1. C14H10BrN3O3 (P1): r2SCAN+rVV10 mean Bader basin volume (C) 10.2 Å³, mean Bader basin volume (H) 5.9 Å³, mean Bader basin volume (O) 16.4 Å³, mean Bader basin volume (N) 11.5 Å³, mean Bader basin volume (Br) 37.0 Å³
2. barium titanium iridium oxide Ba2TiIrO6 (Fm-3m): r2SCAN states at the Fermi level per eV per atom of its element (Ba 5d) 0.043, states at the Fermi level per eV per atom of its element (Ti 3d) 0.057, states at the Fermi level per eV per atom of its element (Ir 5d) 1.66, states at the Fermi level per eV per atom of its element (O 2p) 0.22